compound, symmetry, system, method, remark, result
B3 beryllium telluride, -, -, DFT (PBEsol), -, mean electron effective mass 0.33 m_e
Zr4InGe, P4/mcc, "neutral vacancy on the Ge sublattice, 24-atom host supercell", r2SCAN meta-GGA, -, density of states within about 0.4 eV of the Fermi level 0.885 states/eV per atom
KIrS2, R-3m, "(11-20) surface, 9.3 Å thick layer", DFT (PBEsol), -, ionization energy 3.54 eV
La2Pd4ZnAl3, C222, "Ba replacing La, 1 out of 8", r2SCAN meta-GGA, -, density of states within about 0.4 eV of the Fermi level 0.634 states/eV per atom
Sr3Zn3Ga, P-1, -, MS0, doubtful: it includes the strain energy of another functional's geometry, formation energy -0.25 eV/atom
Ra2Si, Fm-3m, "(110) surface, 11.4 Å thick layer", HSE06 hybrid DFT, doubtful: it includes the strain energy of another functional's geometry, surface energy 0.42 J/m2
Cs4Ag2PBi, Amm2, "neutral Cs interstitial, 32-atom cell", SCAN+rVV10, -, calculated widest gap near the Fermi level 1.165 eV; calculated gap between filled and empty levels 0.000 eV
Y8Pt3PSe4, R-3m, "neutral Y vacancy (next to 3 Pt and 3 Se), 32-atom cell", r2SCAN meta-GGA, -, density of states within about 0.4 eV of the Fermi level 0.545 states/eV per atom
Ti2Pt3Se10, C2/m, "two-dimensional crystal, 1-layer", r2SCAN+D3(BJ), -, mean distance to the nearest neighbour 2.512 Å; height between the outermost atoms 3.184 Å; lattice constant a 3.645 Å; lattice constant b 30.90 Å
SbPS4, C2221, -, HSE06 hybrid DFT, -, calculated widest gap near the Fermi level 2.780 eV; calculated gap between filled and empty levels 2.780 eV
MnIn2HfO6, R3, "neutral Hf-on-Mn antisite, 40-atom cell", PBEsol+U, -, net spin moment of the cell 15 μB; largest spin moment on one atom 4.655 μB
MAX-phase V2GaC, -, "Y replacing vanadium, 25% Y doping", r2SCAN+SOC, "doubtful: the average over energy may be far from the value at the Fermi level itself, and can even change the other way", density of states within about 0.4 eV of the Fermi level 0.535 states/eV per atom
KZn4P3, R-3m, "(11-20) surface, 4.0 Å thick layer", DFT-LDA, -, calculated band gap 1.63 eV
Cr3Si-type Nb3Si, -, "Sb replacing Si, 1 out of 8", r2SCAN+SOC, -, substitution energy 0.33 eV
Ti4Ru5Si, P4/mmm, -, PET-OMAD-S (machine-learned potential), -, elastic constant C44 94.11 GPa; Poisson's ratio (Hill average) 0.278; longitudinal speed of sound in a polycrystal 6.516 km/s; transverse speed of sound in a polycrystal 3.616 km/s; elastic Debye temperature 501.1 K
HfNb3Ag4Ge8, I4mm, -, DFT (PBEsol), -, volume 16.6 Å³/atom
Hf2TaSi2, P4/mbm, -, PET-OMat-S (machine-learned potential), -, bulk modulus 166 GPa
NaMg2AlS4, I-42m, -, HSE06 hybrid DFT, -, mean electron effective mass 0.28 m_e
Mg5AgSn4, P4/mmm, "neutral H interstitial, 40-atom cell", r2SCAN meta-GGA, -, density of states within about 0.4 eV of the Fermi level 0.382 states/eV per atom
MnFe4PtNi4, P4mm, "(110) surface, 5.4 Å film", r2SCAN meta-GGA, -, net magnetic moment 1.99 μB/atom
beta-NiB4O7, -, "Al replacing B (site 2 of 2), 1 out of 16", BEEF-vdW, -, net spin moment of the cell 8 μB; largest spin moment on one atom 1.628 μB
ordered In0.5Al0.5Te, R3m, "(11-20) surface, 6.1 Å thick layer", BEEF-vdW, -, ionization energy 4.84 eV
Ca2ZnO3, Cmc21, -, HSE12s, -, mean electron effective mass 0.42 m_e
Zr4InN3, P63/mmc, "P substituting for N (site 2 of 2), 1 in 18", HSE06 hybrid DFT, -, density of states within about 0.4 eV of the Fermi level 0.227 states/eV per atom
La3BiS2, P-3m1, "(11-20) surface, 6.4 Å thick layer", HSE06 hybrid DFT, -, calculated band gap 0.00 eV
In3PAsSb, P-4m2, "Ge replacing In (next to 2 As and 2 P), 1 out of 12", r2SCAN meta-GGA, -, calculated gap between filled and empty levels 0.000 eV
OsRuFe2P4, Pm, -, DFT (PBEsol), -, volume 12.1 Å³/atom
BaHfAs2O8, P-3, "Bi substituting for As, 1 in 6", r2SCAN meta-GGA, -, lattice constant a 5.386 Å; lattice constant c 7.626 Å; mean distance from the doped site to its 4 nearest neighbours 1.990 Å; change in volume per atom 3.325 %
LaYIrGa, -, "(010) slab, ca. 10 Å thick, in the ordered crystal's own setting, outermost Ga sites occupied by In", vdW-DF-C09, -, work function 2.53 eV
cubic LaMn7O12, -, "Sn replacing Mn (4-fold site), 1 out of 14", r2SCAN meta-GGA, -, density of states within about 0.4 eV of the Fermi level 0.158 states/eV per atom; spin polarisation near the Fermi level 99.81 %; net spin moment of the cell 53 μB; largest spin moment on one atom 3.720 μB
CaZnIn4, -, "(110) slab, ca. 13 Å thick, in the ordered crystal's own setting, outermost Ca sites occupied by Sr", HISS, doubtful, density of states within about 0.2 eV of the Fermi level 0.317 states/eV per atom
NbW3Pt2Al6, R3m, -, vdW-DF3-opt2, -, volume 14.9 Å³/atom